[mBEEF] iron monoboride [P-6m2], +0.75% [1-100] uniaxial strain: theoretical band gap = 0.0 eV; vs experimental value: unstrained FeB (Pnma): band gap = 0 eV (a metal, no gap)
[PBEsol+DMFT] cherepanovite (rhodium monoarsenide), -1.6% [001] uniaxial strain: theoretical band gap = 0.0 eV; vs experimental value: unstrained RhAs (B31, Pnma): band gap = 0 eV (a metal, no gap)